DFT results

amorphous In2O3, In atom (bonded to 5 O at 2.06 to 2.23 Å), undefected host, quenched structure no. 1
functional: r²SCAN
remark: such values missed their lab check, which had only other elements; a learned potential made the glass
nuclear quadrupole interaction constant C_Q(¹¹⁵In): 198 MHz
asymmetry parameter η of the electric field gradient tensor: 0.71

reduced-density amorphous InGaZnO4 (ρ = 5.24 g cm⁻³), In atom (bonded to 5 O; 2.60 Å from the defect) at an O vacancy holding two H (charge 0; as two H on metals; the missing O was bonded to 2 Ga and 2 Zn; nearest metals Ga at 1.8 Å, Zn at 2.1 Å, Ga at 2.7 Å, Zn at 2.7 Å and Zn at 3.6 Å)
functional: LAK on r2SCAN geometries
remark: such values missed their lab check, which had only other elements; a learned potential made the glass; includes a lasting rearrangement of the glass; the sign means little, as η is near 1
nuclear quadrupole interaction constant C_Q(¹¹⁵In): 230 MHz

indium gallium oxide (amorphous, 1 In per 1 Ga), In atom (bonded to 5 O; 3.44 Å from the defect) at an O vacancy holding two H (charge 0; as two H on metals; the missing O was bonded to 1 In and 2 Ga; nearest metals Ga at 1.9 Å, Ga at 2.0 Å, In at 2.2 Å, In at 3.2 Å and Ga at 3.2 Å)
functional: HSE06 on r2SCAN geometries
remark: such values missed their lab check, which had only other elements; a learned potential made the glass
nuclear quadrupole interaction constant C_Q(¹¹⁵In): -265 MHz

amorphous In-Ga-Zn oxide (In:Ga:Zn = 10:1:1), In atom (bonded to 5 O; 3.08 Å from the defect) at interstitial H (charge -1; as a hydroxyl; nearest metals Ga at 2.4 Å, In at 2.8 Å, In at 3.0 Å, In at 3.1 Å and In at 3.1 Å)
functional: r²SCAN
remark: such values missed their lab check, which had only other elements; a learned potential made the glass; metals trap two of the electrons, and in HSE06 such forms are almost never as stable as charge +1; includes a lasting rearrangement of the glass
nuclear quadrupole interaction constant C_Q(¹¹⁵In): 139 MHz
asymmetry parameter η of the electric field gradient tensor: 0.60

a-InGaZnO (In:Ga:Zn = 2:1:1), In atom (bonded to 5 O; 2.90 Å from the defect) at interstitial H (charge -1; as a hydroxyl; nearest metals Ga at 2.4 Å, In at 2.7 Å, In at 2.9 Å, Zn at 2.9 Å and In at 3.1 Å)
functional: LAK on r2SCAN geometries
remark: such values missed their lab check, which had only other elements; a learned potential made the glass; the structure isn't a minimum in HSE06; it may ionize in a larger cell; metals trap two of the electrons, and in HSE06 such forms are almost never as stable as charge +1; includes a lasting rearrangement of the glass; the sign means little, as η is near 1
nuclear quadrupole interaction constant C_Q(¹¹⁵In): -122 MHz

indium zinc oxide (amorphous, 1 In per 1 Zn), In atom (bonded to 5 O; 2.64 Å from the defect) at interstitial H (charge +1; as a hydroxyl; nearest metals In at 2.6 Å, In at 2.6 Å, In at 2.7 Å, In at 2.8 Å and In at 2.8 Å)
functional: r²SCAN
remark: such values missed their lab check, which had only other elements; a learned potential made the glass; includes a lasting rearrangement of the glass
nuclear quadrupole interaction constant C_Q(¹¹⁵In): -181 MHz
asymmetry parameter η of the electric field gradient tensor: 0.75

a-InGaZnO (In:Ga:Zn = 4:2:3), In atom (bonded to 5 O at 2.06 to 2.52 Å), undefected host, quenched structure no. 4
functional: LAK on r2SCAN geometries
remark: such values missed their lab check, which had only other elements; a learned potential made the glass
nuclear quadrupole interaction constant C_Q(¹¹⁵In): -211 MHz

amorphous In-Zn oxide (In:Zn = 5:1), In atom (bonded to 5 O; 3.65 Å from the defect) at an O vacancy holding one H (charge +1; as H on metal; the missing O was bonded to 4 In; nearest metals In at 2.0 Å, In at 2.2 Å, In at 2.8 Å, In at 3.0 Å and In at 3.6 Å)
functional: r²SCAN
remark: such values missed their lab check, which had only other elements; a learned potential made the glass
nuclear quadrupole interaction constant C_Q(¹¹⁵In): 201 MHz
asymmetry parameter η of the electric field gradient tensor: 0.48

a-InGaZnO (In:Ga:Zn = 3:1:2), In atom (bonded to 5 O at 2.03 to 2.28 Å), undefected host, quenched structure no. 6
functional: HSE06 on r2SCAN geometries
remark: such values missed their lab check, which had only other elements; a learned potential made the glass
nuclear quadrupole interaction constant C_Q(¹¹⁵In): -340 MHz

a-InGaZnO (In:Ga:Zn = 2:1:3), In atom (bonded to 5 O; to 4 O without the defect; 3.79 Å from the defect) at interstitial H (charge -1; as H on metal; nearest metals Zn at 1.6 Å, Zn at 1.9 Å, Zn at 2.8 Å, Zn at 3.0 Å and In at 3.1 Å)
functional: r²SCAN
remark: such values missed their lab check, which had only other elements; a learned potential made the glass; the structure isn't a minimum in HSE06; usually not the lowest form at this charge
nuclear quadrupole interaction constant C_Q(¹¹⁵In): 140 MHz
asymmetry parameter η of the electric field gradient tensor: 0.15

amorphous In-Ga-Zn oxide (In:Ga:Zn = 3:1:1), In atom (bonded to 5 O and 1 H; to 5 O without the defect; 1.88 Å from the defect) at interstitial H (charge -1; as H on metal; nearest metals Zn at 1.7 Å, In at 1.9 Å, Zn at 2.3 Å, In at 2.7 Å and In at 3.3 Å)
functional: HSE06 on r2SCAN geometries
remark: such values missed their lab check, which had only other elements; a learned potential made the glass; usually not the lowest form at this charge; includes a lasting rearrangement of the glass
nuclear quadrupole interaction constant C_Q(¹¹⁵In): 125 MHz

amorphous In-Ga-Zn oxide (In:Ga:Zn = 5:1:3), In atom (with a share of the trapped electrons; neighbours O at 2.10, 2.17, 2.18, 2.41 and 2.41 Å; nearest metal In at 3.04 Å; 2.58 Å from the defect) at an O vacancy holding one H (charge -1; as H on metal; the missing O was bonded to 3 In and 1 Zn; nearest metals In at 1.7 Å, Zn at 2.1 Å, In at 2.5 Å, In at 2.6 Å and In at 3.4 Å)
functional: r²SCAN
remark: such values missed their lab check, which had only other elements; a learned potential made the glass; it may ionize in a larger cell; metals trap two of the electrons, and in HSE06 such forms are almost never as stable as charge +1
nuclear quadrupole interaction constant C_Q(¹¹⁵In): -193 MHz
asymmetry parameter η of the electric field gradient tensor: 0.70

indium gallium oxide (amorphous, 3 In per 1 Ga), In atom (bonded to 6 O; to 5 O without the defect; 2.79 Å from the defect) at interstitial H (charge +1; as a hydroxyl; nearest metals Ga at 2.3 Å, In at 2.6 Å, In at 2.8 Å, In at 3.0 Å and In at 3.0 Å)
functional: HSE06 on r2SCAN geometries
remark: such values missed their lab check, which had only other elements; a learned potential made the glass
nuclear quadrupole interaction constant C_Q(¹¹⁵In): -174 MHz